Computed values

Crystal  Space group  System  Theory  Calculated band gap [eV]  experiment
W<sub>2</sub>ZnY<sub>2</sub>Pb<sub>2</sub>O<sub>12</sub>  R-3  -  PBE0  4.52  -
HgSe  R3m  -  HSE06  0.00  HgSe (F-43m): band gap 0.0 eV (zero-gap material)
Rh<sub>8</sub>Fe<sub>2</sub>TaZrMg<sub>4</sub>  I4/mmm  -  MS-B86bl  0.00  -
Mg2Al2Se3Te2  P-3m1  -  DD-r2SCANH  3.05  -
AlCu<sub>2</sub>BS<sub>4</sub>  Aem2  -  HSE06  2.05  -
C<sub>5</sub>H<sub>6</sub>N<sub>2</sub>O<sub>5</sub>  P-1  ε<sub>biax</sub> = -1.2% in the (001) plane  LDA  2.48  -
SbNbO<sub>4</sub>  Cmc2<sub>1</sub>  -  B3LYP  3.61  SbNbO4 (Pna21): band gap 3.1 eV (powder)
InMnTa<sub>2</sub>  P4/mmm  -  LDA  0.00  -
Pd3V2S8  P-3m1  -  HSE06+D3(BJ)  1.87  -
anatase TiO2  I41/amd  +1% biaxial strain in the (001) plane  B3LYP  3.87  unstrained TiO2 (anatase, I41/amd): band gap 3.2 eV (bulk value)
Ag<sub>2</sub>Mo  Immm  -  LDA  0.00  -
C3H6MoN2O6  P21/m  at 4.5 GPa  GW (G0W0 from r2SCAN)  4.94  -